bare W(110), surface W atom (bonded to H and 10 W; level with the adsorbate-free surface's top heavy atom; one of 2 alike) beside the adsorbed product of the step B2H6 → H* + B2H5* (B2H6 dissociates at its B-H bond), coverage 0.88 per nm² | RPBE ΔSCF on r2SCAN+rVV10 geometries (remark: its lab check passed, but had no case like this; the product may have lower forms) | core-level W 4f7/2 binding energy (from the Fermi level, calibrated to one measured line) 31.20 eV | core-level W 4f7/2 binding-energy shift (relative to the substrate's own line) -0.20 eV